Computed values

When AlCo2NaF8 in P2/m is calculated with r2SCAN+U, the spacing of the two lowest conduction bands in the spin channel of the CBM is 0.00 eV, the density of states effective mass of holes is 27 mₑ, the valence-band effective DOS at room temperature is 3.5e+21 cm^-3 and the energy separation to the next valence band of the same spin is 0.00 eV.

When CmP3O9 in C2221 is calculated with r2SCAN meta-GGA, the spacing of the two lowest conduction bands in the spin channel of the CBM is 0.00 eV, the effective mass of a hole (m*h) is 5.9 mₑ, the density of states effective mass of holes is 9.4 mₑ, the valence-band effective DOS at room temperature is 7.2e+20 cm^-3 and the energy separation to the next valence band of the same spin is 0.08 eV.

When FeSrKF6 in P312 is calculated with r2SCAN+U, the spacing of the two lowest conduction bands in the spin channel of the CBM is 0.00 eV, the density of states effective mass of holes is 40 mₑ, the valence-band effective DOS at room temperature is 6.4e+21 cm^-3 and the energy separation to the next valence band of the same spin is 0.00 eV.

When AmLiF4 in I41/a is calculated with r2SCAN meta-GGA, the spacing of the two lowest conduction bands in the spin channel of the CBM is 2.66 eV and the energy separation to the next valence band of the same spin is 0.00 eV.

When CsOsF6 in R-3 is calculated with r2SCAN meta-GGA, the spacing of the two lowest conduction bands in the spin channel of the CBM is 0.01 eV and the energy separation to the next valence band of the same spin is 0.00 eV.

When GdNdLi2F8 in I-4 is calculated with r2SCAN meta-GGA, the spacing of the two lowest conduction bands in the spin channel of the CBM is 0.00 eV, the energy offset to the CBM of the other spin channel is 1.69 eV, the effective mass of a hole (m*h) is 25 mₑ, the density of states effective mass of holes is 16 mₑ, the valence-band effective DOS at room temperature is 1.7e+21 cm^-3 and the energy separation to the next valence band of the same spin is 0.00 eV.

When FeCs2F5 in P4/mmm is calculated with r2SCAN+U, the spacing of the two lowest conduction bands in the spin channel of the CBM is 0.00 eV, the density of states effective mass of holes is 22 mₑ, the valence-band effective DOS at room temperature is 2.6e+21 cm^-3 and the energy separation to the next valence band of the same spin is 0.89 eV.

We ran r2SCAN meta-GGA on RbBeCmF6 in P21/m and found that its spacing of the two lowest conduction bands in the spin channel of the CBM is 0.00 eV, its density of states effective mass of holes is 32 mₑ, its valence-band effective DOS at room temperature is 4.5e+21 cm^-3 and its energy separation to the next valence band of the same spin is 0.03 eV.

When LuCeLi2F8 in I-4 is calculated with r2SCAN+U, the spacing of the two lowest conduction bands in the spin channel of the CBM is 0.01 eV, the energy offset to the CBM of the other spin channel is 0.87 eV, the density of states effective mass of holes is 40 mₑ and the valence-band effective DOS at room temperature is 6.3e+21 cm^-3.

We ran r2SCAN meta-GGA on MgGdB5O10 in P21/c and found that its spacing of the two lowest conduction bands in the spin channel of the CBM is 0.00 eV, its effective mass of a hole (m*h) is 15 mₑ, its density of states effective mass of holes is 11 mₑ, its valence-band effective DOS at room temperature is 8.6e+20 cm^-3 and its energy separation to the next valence band of the same spin is 0.00 eV.

When GdTm(PO4)2 in I-4m2 is calculated with r2SCAN meta-GGA, the spacing of the two lowest conduction bands in the spin channel of the CBM is 0.00 eV, the energy offset to the CBM of the other spin channel is 1.29 eV, the effective mass of a hole (m*h) is 3.3 mₑ, the density of states effective mass of holes is 4.1 mₑ, the valence-band effective DOS at room temperature is 2.1e+20 cm^-3 and the energy separation to the next valence band of the same spin is 0.00 eV.

When VCeNaF6 in P-31c is calculated with r2SCAN+U, the spacing of the two lowest conduction bands in the spin channel of the CBM is 0.00 eV, the density of states effective mass of holes is 49 mₑ, the valence-band effective DOS at room temperature is 8.5e+21 cm^-3 and the energy separation to the next valence band of the same spin is 0.01 eV.

When CoSrF4 in I41/a is calculated with r2SCAN+U, the spacing of the two lowest conduction bands in the spin channel of the CBM is 0.00 eV, the density of states effective mass of holes is 44 mₑ, the valence-band effective DOS at room temperature is 7.4e+21 cm^-3 and the energy separation to the next valence band of the same spin is 0.10 eV.

We ran r2SCAN meta-GGA on LiCmF4 in I41/a and found that its spacing of the two lowest conduction bands in the spin channel of the CBM is 0.00 eV, its density of states effective mass of holes is 49 mₑ, its valence-band effective DOS at room temperature is 8.6e+21 cm^-3 and its energy separation to the next valence band of the same spin is 0.17 eV.

When LiSrFeF6 in P21/c is calculated with r2SCAN+U, the spacing of the two lowest conduction bands in the spin channel of the CBM is 0.00 eV, the effective mass of a hole (m*h) is 29 mₑ, the density of states effective mass of holes is 18 mₑ, the valence-band effective DOS at room temperature is 1.9e+21 cm^-3 and the energy separation to the next valence band of the same spin is 0.00 eV.

When FeLi2F5 in Cmcm is calculated with r2SCAN+U, the spacing of the two lowest conduction bands in the spin channel of the CBM is 0.00 eV, the effective mass of a hole (m*h) is 16 mₑ, the density of states effective mass of holes is 12 mₑ, the valence-band effective DOS at room temperature is 1.1e+21 cm^-3 and the energy separation to the next valence band of the same spin is 0.00 eV.